Within harmonic transition-state theory on rev-vdW-DF2, the reaction Ru(Me-amd)(CO)* → Ru(CO)* + Me-amd* on Ru(10-11) (Me-amd: N,N'-dimethylacetamidinate) (remark: this method missed its lab check on barriers) is found to have a log10 of the reverse rate constant in s⁻¹ at 300 °C, per site at unit coverages of 7.1. the surface reaction MoBr₄_ads → MoBr₃_ads + Br_ads on Mo(110) with 8.0 × 10¹⁴ cm⁻² of preadsorbed N (1.12 nm² surface supercell) was studied in harmonic transition-state theory on rev-vdW-DF2 (remark: this method missed its lab check on clean surfaces' barriers; an adsorbed state may be short-lived; the saddle has no imaginary mode on a rigid slab; the layer rearranges into a higher form than its reference, and a lower one may exist), where its log10 of the reverse rate constant in s⁻¹ at 300 °C, per site at unit coverages equals 6.2.